Calculated properties

PBEsol ΔSCF on r2SCAN+rVV10 geometries gives a surface Si atom (bonded to 4 Ni and Si, and to N of the adsorbate; level with the adsorbate-free surface's top heavy atom) beside intact adsorbed Co(CO)3(NO) on clean (010) face of orthorhombic NiSi (Pnma, shortest axis b) (θ = 0.89 nm⁻²) (remark: its lab check passed, but had no case like this; the thin slab distorts; the surface is metastable, as it has a lower form; partly dissociated, with a bond stretched by over 18%; a bond of the surface opens) a core-level Si 2p3/2 binding energy (from the Fermi level, calibrated to one measured line) of 99.71 eV and a core-level Si 2p3/2 binding-energy shift (relative to the substrate's own line) of -0.06 eV.

PBEsol ΔSCF on r2SCAN+rVV10 geometries predicts that a Si atom (in Cl3Si; bonded to 3 Cl, and to 2 Mo of the surface) of the adsorbed product of the step SiCl4 → SiCl3* + Cl* on clean (110) surface of molybdenum (θ = 0.89 nm⁻²) (remark: its lab check passed, but had no case like this; the product may have lower forms) has a core-level Si 2p3/2 binding energy (from the Fermi level, calibrated to one measured line) of 101.17 eV.